When Hg2CdGa2Sn6I14Br2Cl8 (space group P-1) is calculated with HSE06+D3, the computed least direct gap is 2.52 eV and the density is 4.93 g/cm³. We ran r2SCAN+U on Cu<sub>2</sub>Mg<sub>22</sub>MnO<sub>28</sub> (space group C2/m, monoclinic) and found that its computed band gap is 0.9 eV. We ran r2SCAN on the ZrCu<sub>2</sub>Zn<sub>3</sub>(11-20) surface (space group P6/mmm, hexagonal) and found that its work function is 4.3 eV. We ran r2SCAN+rVV10 on KBaMg3As3 (space group P4/nmm) and found that its density is 3.82 g/cm³, its energy above competing phases is 27 meV/atom and its cohesive energy is 3.24 eV/atom. We ran rev-vdW-DF2 on SrNdGaO<sub>4</sub> (space group Cmcm, orthorhombic) and found that its volume is 13 Å³ per atom. When the Cu<sub>15</sub>CdZnB<sub>15</sub>S<sub>32</sub>(1 1 0) surface (space group P1, triclinic) is calculated with r2SCAN, the surface energy is 0.3 J/m². When the La<sub>2</sub>AlRhO<sub>6</sub>(0 0 1) surface (space group P2<sub>1</sub>/m, monoclinic) is calculated with r2SCAN (remark: may be polar), the surface energy is 1.6 J/m². We ran r2SCAN on Mn<sub>4</sub>CoBi<sub>2</sub> (space group I4/mcm, tetragonal) and found that its density is 8.69 g/cm³, its energy above competing phases is 95 meV/atom, its cohesive energy is 3.20 eV/atom and its states at Fermi level is 0.35 per eV per atom.